First-principles data

| Formula | Symmetry | Case | Functional | Remark | Result | measured |
|---|---|---|---|---|---|---|
| wurtzite BN | - | under uniaxial strain of -1.5% in the [11-20] direction | HSE06@PBE | - | calculated band gap 6.44 eV | unstrained BN (phase not stated): band gap = 5.8 eV (298 K) |
| MoRb2O4 | C2/m, no. 12 | under uniaxial strain of +3% in the [100] direction | PBE | doubtful | electron effective mass 2.02 m_e | - |
| InGa2As3 | I-4m2 | +2.4% biaxial strain in the (001) plane | PBE+D3(BJ) | - | energy relative to the unstrained cell 7.924 meV/atom; mean in-plane stress, positive in tension 2.034 GPa | - |
| NbZr4HfN6 | Cm, no. 8 | under biaxial strain of +3% in the (001) plane | r2SCAN | - | volume 12.2 Å³/atom | - |